Simulation summary

Formula & Case & Method & Remark & ΔG$_{ads}$ (harmonic approximation, 200 °C, 10 Pa) [eV] & ΔG$_{ads}$ (harmonic approximation, 300 °C, 10 Pa) [eV] & ΔG$_{ads}$ (harmonic approximation, 400 °C, 10 Pa) [eV] \\
\hline
Al(CH3CH(CH2)CH3)2F adsorbed on Al/Co-terminated CoAl(110) & - & rev-vdW-DF2 & this method missed its lab check on binding energies; some starts fell apart, so it may be short-lived & -0.53 & -0.21 & 0.10 \\
SiH3I adsorbed on Si-terminated MnP-type RhSi(011) (axes b < a < c) & - & r2SCAN+rVV10//rev-vdW-DF2 & the same calculation in rev-vdW-DF2 missed its lab check on binding energies; a pose with a barely broken bond is lower; some starts fell apart, so it may be short-lived & 0.28 & 0.53 & 0.79 \\
adsorbed MoOBr$_4$ on silicon-terminated MoSi$_2$(10$\bar{1}$1) (hexagonal polymorph) & - & rev-vdW-DF2 & this method missed its lab check on binding energies; the surface itself rearranges & -1.99 & -1.70 & -1.41 \\
Al(CH$_3$CH(CH$_2$)CH$_3$)F$_2$ adsorbed on Al/Ni-terminated NiAl(110) & - & r2SCAN+rVV10//rev-vdW-DF2 & the same calculation in rev-vdW-DF2 missed its lab check on binding energies & -0.79 & -0.50 & -0.22 \\
atomic Cl adsorbed on Ru/Si-terminated CsCl-type RuSi(110) & - & r2SCAN+rVV10//rev-vdW-DF2 & the same calculation in rev-vdW-DF2 missed its lab check on binding energies & -2.11 & -1.92 & -1.72 \\
MoH2(EtCp)2 adsorbed on Mo(110) & - & r2SCAN+rVV10//rev-vdW-DF2 & the same calculation in rev-vdW-DF2 missed its lab check on binding energies & -3.97 & -3.68 & -3.39 \\
SiF$_2$ adsorbate on W(110) & - & rev-vdW-DF2 & this method missed its lab check on binding energies & -1.20 & -0.95 & -0.70 \\
AlClI$_2$ adsorbate on the Al/Rh-terminated RhAl(110) facet & - & RPBE//rev-vdW-DF2 & the same calculation in rev-vdW-DF2 missed its lab check on binding energies; a pose with a barely broken bond is lower; some starts fell apart, so it may be short-lived & 0.02 & 0.29 & 0.55 \\
CoO adsorbate on Co(0001) & - & r2SCAN+rVV10//rev-vdW-DF2 & the same calculation in rev-vdW-DF2 missed its lab check on binding energies & -3.69 & -3.43 & -3.17 \\
SiBr3CH3 adsorbed on Si-terminated C49-TiSi2(021) (axes a < c < b) & - & rev-vdW-DF2 & this method missed its lab check on binding energies & 0.85 & 1.10 & 1.36 \\
cyclo[C(C(CH$_2$)(CH$_3$))CHCHC(CH$_3$)CHCH]* on Ru(0001) & - & r2SCAN+rVV10//rev-vdW-DF2 & the same calculation in rev-vdW-DF2 missed its lab check on binding energies & -3.07 & -2.73 & -2.40 \\
IrI3 on Al/Ir-terminated IrAl(110) & - & rev-vdW-DF2 & this method missed its lab check on binding energies; some starts fell apart, so it may be short-lived & -4.38 & -4.07 & -3.77 \\
CH$_3$CH(CH$_3$)OH adsorbate on Ir(111) & - & rev-vdW-DF2 & this method missed its lab check on binding energies & 0.39 & 0.64 & 0.88 \\
AlClF2 adsorbed on Al-terminated RuAl(100) & - & optB88-vdW//rev-vdW-DF2 & the same calculation in rev-vdW-DF2 missed its lab check on binding energies & -1.48 & -1.21 & -0.94 \\
CH$_3$I adsorbed on Si-terminated IrSi(011) (axes b < a < c) & - & rev-vdW-DF2 & this method missed its lab check on binding energies & 0.47 & 0.69 & 0.91 \\
MoBr$_3$ adsorbed on the Si-terminated Mo$_3$Si(110) surface & - & optB88-vdW//rev-vdW-DF2 & the same calculation in rev-vdW-DF2 missed its lab check on binding energies & -3.01 & -2.72 & -2.43 \\
SiI3CH3 adsorbed on Si-terminated ZrSi2(021) (axes c < a < b) & - & r2SCAN+rVV10//rev-vdW-DF2 & the same calculation in rev-vdW-DF2 missed its lab check on binding energies & 0.60 & 0.87 & 1.13 \\
HCN adsorbate on Rh(211) & - & optB88-vdW//rev-vdW-DF2 & the same calculation in rev-vdW-DF2 missed its lab check on binding energies & -0.80 & -0.54 & -0.28 \\
CH$_4$ adsorbed on the Al-terminated Al$_3$Ti(110) surface & - & r2SCAN+rVV10//rev-vdW-DF2 & the same calculation in rev-vdW-DF2 missed its lab check on binding energies & 0.68 & 0.83 & 0.98 \\
adsorbed CH$_3$C(CH$_2$)NC(CH$_3$)NC(CH$_3$)CH$_3$ on the Ni-terminated (100) surface of δ-Ni$_2$Si (axis convention b < a < c) & - & optB88-vdW//rev-vdW-DF2 & the same calculation in rev-vdW-DF2 missed its lab check on binding energies & -1.17 & -0.82 & -0.48 \\
Cu(iPr-amd) adsorbed on Cu(111) & iPr-amd: N,N'-diisopropylacetamidinate & RPBE//rev-vdW-DF2 & the same calculation in rev-vdW-DF2 missed its lab check on binding energies & 0.37 & 0.68 & 0.99 \\
SiHBr$_3$ adsorbed on the Si-terminated NbSi$_2$(10$\bar{1}$2) surface & - & optB88-vdW//rev-vdW-DF2 & the same calculation in rev-vdW-DF2 missed its lab check on binding energies; some starts fell apart, so it may be short-lived & 0.70 & 0.96 & 1.21 \\
N2 adsorbed on Co/Si-terminated CoSi2(110) & - & optB88-vdW//rev-vdW-DF2 & the same calculation in rev-vdW-DF2 missed its lab check on binding energies & 0.43 & 0.65 & 0.87 \\
Al(CH$_3$)$_2$I adsorbed on the Al-terminated Al$_3$Ta(110) surface & - & r2SCAN+rVV10//rev-vdW-DF2 & the same calculation in rev-vdW-DF2 missed its lab check on binding energies; some starts fell apart, so it may be short-lived & -0.37 & -0.08 & 0.20 \\